Simulation summary

PBEsol gives N at the coincidence interface of Mo(110) with N-terminated wurtzite AlN(000-1) (interfacial solute density of one atom per 0.84 nm², 6:5 surface cells in coincidence at 19.5°, AlN side strained by 1.4% and -0.6%) (remark: not checked against measurements; an idealized interface, with no sites tried inside the AlN) a segregation energy from an interstitial site in bulk Mo (negative if bound) (most stable site) of -1.42 eV. RPBE gives Nb on Re(0001) in pseudomorphic registry (remark: the same calculation in r2SCAN+rVV10 missed its lab check on wetting) an energy per atom to add monolayer 1 from the unstrained bulk metal (negative if it wets) of 0.10 eV, a change in surface energy from the first monolayer, against the bulk metal of 0.24 J/m², a binding energy per atom of the first monolayer against free atoms (positive if bound) of 6.28 eV and an energy per atom to bury the first monolayer under the substrate's top layer of 0.33 eV. r2SCAN gives an O atom (bonded to 1 In and 2 Ga; 3.40 Å from the defect) at interstitial H (charge -1; as a hydroxyl; nearest metals Zn at 2.5 Å, Zn at 2.6 Å, In at 2.6 Å, In at 2.8 Å and Ga at 2.8 Å) in amorphous indium gallium zinc oxide with an atomic ratio of In:Ga:Zn = 2:1:1 (remark: such values missed their lab check; a learned potential made the glass; metals trap two of the electrons, and in HSE06 such forms are almost never as stable as charge +1; includes a lasting rearrangement of the glass) a quadrupole coupling C_Q of ¹⁷O of 5.76 MHz and a field-gradient asymmetry η of 0.42. rev-vdW-DF2 gives the reaction Ru(MeCp)* + O* → Ru* + cyclo[C(CH3)(O)CHCHCHCH]* on Ru(0001) (remark: this method missed its lab check; only an estimate, as no saddle converged) an activation barrier from the separately adsorbed reactants of 1.64 eV. rev-vdW-DF2//r2SCAN+rVV10 gives the reaction In* + 3 F* + 2 HCOOH(g) → In vacancy + InF(HCOO)2(g) + 2 HF(g) at a top In atom (originally bonded to 6 F) on (01-12) surface of InF3 (simulation cell with a 1.17 nm² cross-section parallel to the surface) (remark: r2SCAN+rVV10 missed its lab check on which materials etch) an overall reaction energy per atom removed of 3.33 eV. HSE06 ΔSCF on r2SCAN geometries gives zirconium substituting for silicon (Zr_Si) in zinc-blende Si0.5Ge0.5 (an ordered alloy, charge 0, atom: Ge with 3 Si at 2.35 to 2.46 Å and 1 Zr at 2.56 Å, 2.6 Å from the defect) (remark: such values missed their lab check; one k-point can split like atoms by about 0.3 eV) a core-level Ge 2p binding-energy shift (relative to the perfect crystal) of -0.51 eV. r2SCAN gives interstitial O in amorphous In-Ga-Zn oxide (In:Ga:Zn = 4:1:1) (at a site where it rests at charge 0 as a peroxide ion, with O bonded to Zn at 2.08 Å, In at 2.16 Å, and O bonded to In at 2.18 Å, In at 2.31 Å, Zn at 2.36 Å, Fermi level at the conduction band minimum, against ½O2) (remark: a learned potential made the glass; not checked against measurements, and a related check on crystals missed; one site in one model) a formation energy (charge 0) of 0.51 eV and a formation energy (charge -2) of -0.26 eV. transition-state theory on r2SCAN+rVV10 gives Mo(C6H6)2 adsorbed on a full inhibitor layer of acetic acid (bound by AcOH → C2H3O2* + ½ H2; 5.6 per nm²), less one molecule per cell, on bare TiN(100) (1.78 nm² cell, gas at 10 Pa) (remark: not checked against measurements; a structure isn't fully relaxed; with estimated vibrations) a log10 of the equilibrium fractional coverage by the intact molecule, ignoring reactions (250 °C) of -3.0. PBEsol predicts that the band of the wag of SiH2 bonded to Cl and Si (one mode per cell) at the reacting site before the step SiH2Cl* → SiH* + HCl(g) (at two bonded surface atoms (Si-SiH2Cl and Si-H)) on otherwise hydrogen-terminated Si(110) surface (cell covering 1.3 square nanometres) (remark: not checked against measurements) has an infrared intensity (per cell, field normal to the surface) of 86 km/mol. PBE0-D3(BJ)//ωB97X-D3(BJ) predicts that the gas-phase dissociative electron attachment e⁻ + SiH3(OEt) → SiH2(OEt)⁻ + H (remark: not checked against measurements) has a thermochemical threshold energy at 0 K of 2.50 eV. r2SCAN+rVV10 gives one Pt atom on free-standing monolayer h-BN with a six-atom hole (one ring) (where it lands) (remark: this method missed its lab check) a distance from the sheet's mid-plane of 0.01 Å. r2SCAN+rVV10 gives the reaction Si-O + HF → Si-F + H-O of one molecule with one Si-O bond in a-SiOCN (11 at.% H, Si40O40N18C10H14 supercell) (at the product geometry following scission of a representative 1.62 Å bond in a 120° Si–O–Si linkage, attacked Si originally attached to 3 O and 1 N, leaving-group O to 2 Si) (remark: the glass is a bond-switching model; the attacked bond doesn't fully break) a Bader charge of the attacked Si of 3.24 e, a Bader charge of the leaving O of -1.53 e, a Bader charge of the molecule's F of -0.86 e and a Bader charge of the transferred H of 0.68 e.